gas-phase oxidative addition of CH$_{3}$OH to IrH(CO)$_{3}$ to form IrH$_{2}$(CH$_{3}$O)(CO)$_{3}$ | ωB97X-D3(BJ) | O–H distance in the product (broken bond) 2.57 Å | Mayer bond order (MBO) of the cleaved O–H bond in the product 0.00 | interatomic distance R(Ir-O) of the newly created bond in the product 2.03 Å | Mayer bond index for the Ir-O bond formed in the product 0.63 | interatomic distance R(Ir-H) of the newly created bond in the product 1.61 Å | Mayer bond index for the Ir-H bond formed in the product 0.82